formula & space group & system & functional & remark & result \\
\hline
CoPtCu$_{5}$ & Cm & +2% (001) biaxial strain & DFT-PBEsol & - & lattice parameter a 11.17 Å; b-axis lattice constant 2.663 Å; unit cell dimension c 6.162 Å; theoretical density 11.18 g cm⁻³; mean nearest-neighbour distance 2.473 Å; shortest bond length from Pt to its first coordination sphere 2.516 Å \\
In$_{4}$AuSb$_{5}$ & R$\bar{3}$m & - & PET-MAD-S 1.6 (machine-learned potential) & - & elastic stiffness constant C$_{44}$ 11.20 GPa; ν (Hill average) 0.400; v$_{L}$ (polycrystal) 2.849 km/s; isotropic aggregate V$_{S}$ 1.164 km/s; Debye temperature from elastic constants 130.3 K \\
Rh$_{3}$Pt$_{5}$ & I$\bar{4}$m2 & - & PET-OMAD-S (machine-learned potential) & - & lowest optical phonon frequency at Γ (imaginary shown as negative) 91.24 cm⁻¹ \\
BeHg3Te4 & I-42m & - & DFT-r2SCAN & - & formation energy from the elements -0.25 eV/atom \\
Na$_{2}$ZnSnSe$_{4}$ & I$\bar{4}$2m & - & DFT-PBEsol & - & K$_{0}$ 29 GPa \\
Ag$_{2}$Ga$_{2}$STe$_{3}$ & Pm & 50% unlike-species pairs, P1 ordering & DFT-HSE06 & doubtful: it includes the strain energy of another functional's geometry & energy relative to the ordered C2 structure 126.8 meV/atom \\
NdCuSi & P4/nmm & - & DFT-PBEsol & - & magnetization M 1.17 μB per atom \\
Mg$_{2}$AgAlTe$_{4}$ & I$\bar{4}$2m & -1.5% (100) biaxial strain & vdW-DF-cx & - & electron band mass 0.15 m₀ \\
Sn3Si6C & Imm2 & - & WC & doubtful: the k-mesh, or the interpolation on it, may be too coarse & electronic density of states near the Fermi level (within about 0.2 eV) 0.128 states/eV per atom \\
RbK4AgAs2 & R-3m & - & DFT-HSE06 & - & calculated energy band gap 1.23 eV \\
Cd3Be2S3Te2 & I-4m2 & - & DFT-HSE06 & doubtful: it includes the strain energy of another functional's geometry & formation energy from the elements -0.62 eV/atom \\
Hf$_{2}$TiSSe$_{5}$ & P3m1 & - & DFT (LDA) & doubtful: it includes the strain energy of another functional's geometry & formation energy from the elements -1.37 eV/atom \\